HSEsol gives CsRbSn2I6 [Pm, #6] a net magnetic moment μ of 0.0 μB/atom.
DFT-r2SCAN predicts that ZnPt(CN)2 [Cmc21] has a net magnetic moment μ of 0.0 μB/atom.
DFT-r2SCAN predicts that Rb2Zr4O9 [R3m, #160] has a net magnetic moment μ of 0.0 μB/atom.
r²SCAN+rVV10 gives Mn2ON [Cm] a net magnetic moment μ of 0.0 μB/atom.
DFT-r2SCAN gives KPtCrF6 [F-43m, #216] a net magnetic moment μ of 0.6 μB/atom.
r²SCAN+rVV10 predicts that MgCrN2 [I-42d, #122] has a net magnetic moment μ of 0.5 μB/atom.
r²SCAN+rVV10 predicts that vacancy-ordered double perovskite Cs2TeI6 has a net magnetic moment μ of 0.0 μB/atom.
DFT-r2SCAN gives Cs2NiSb2 [Pmma, #51] a net magnetic moment μ of 0.0 μB/atom.